Simulation summary

The (100) surface of WRu3 (space group I4/mmm) (7.6 Å film) was studied in AM05, where its vacuum work function equals 4.30 eV.
A slab cut parallel to the (001) plane of IrRh$_2$ (ca. 11 Å thick) was studied in r²SCAN, where its vacuum work function equals 5.40 eV.